We ran TASK on In_Ga⁰ (site 1 of 2) in ordered BaIn0.5Ga1.5 (space group Fmmm) (24-site supercell) and found that its density of electronic states g(E) within roughly 0.4 eV on either side of the Fermi level is 0.415 states/eV per atom.